First-principles data

With PBEsol on HSE06 geometries, we obtain for C on O's site in monoclinic HfO2 (space group P21/c) (charge -1, spin 1/2, on the O site with 4 Hf at a mean 2.20 Å, about C1 symmetry, nucleus: O with 4 Hf at 2.15 to 2.22 Å, 2.69 Å from the atom with the most spin) (remark: this charge is never the stable one) an isotropic hyperfine interaction with the oxygen-17 nucleus of -7.82 MHz, an anisotropic part b of the ¹⁷O hyperfine interaction (A∥ = a$_{iso}$ + 2b) of -5.68 MHz, an eQV_zz/h at the ¹⁷O nucleus of -0.69 MHz and a net spin within the atom's Voronoi cell of 0.037 electrons.
Calculations on a Pt interstitial defect in α-quartz SiO$_{2}$ (charge -1, spin 1/2, about C1 symmetry, nucleus: O with 2 Si at 1.61 to 1.64 Å, 3.12 Å from the atom with the most spin) with r2SCAN on HSE06 geometries (remark: this charge is never the stable one; in a test radical the isotropic part was over 25% off the all-electron value) yield an isotropic hyperfine interaction with the oxygen-17 nucleus of -38.8 MHz and an anisotropic part b of the ¹⁷O hyperfine interaction (A∥ = a$_{iso}$ + 2b) of -3.02 MHz.
With PBEsol on HSE06 geometries, we obtain for a complex of the O self-interstitial and the O self-interstitial in alpha-Al$_{2}$O$_{3}$ (charge +2, spin 1, about C1 symmetry, nucleus: O with 1 O at 1.31 Å and 1 Al at 1.79 Å, part of the defect, 3.4 Å from the atom with the most spin) an isotropic hyperfine interaction with the oxygen-17 nucleus of -10.2 MHz, an anisotropic part b of the ¹⁷O hyperfine interaction (A∥ = a$_{iso}$ + 2b) of -39.8 MHz, an eQV_zz/h at the ¹⁷O nucleus of 12.6 MHz and a net spin within the atom's Voronoi cell of 0.449 electrons.